Computed values

Compound, System, Functional, Remark, Work function of the uncoated surface [eV]
clean Ag(111), "ordered monolayer of the thiol C7H8S (R-SH → RS* + ½ H2, R = benzyl), 4.63 molecules per nm², 2 per cell", rev-vdW-DF2, not checked against measurements, 4.78
clean Ni(111), "ordered monolayer of the thiol C18H38S (R-SH → RS* + ½ H2, R = octadecyl), 4.81 molecules per nm², 1 per cell", optB88-vdW on rev-vdW-DF2 geometries, not checked against measurements; noisy by about 0.05 eV, 5.40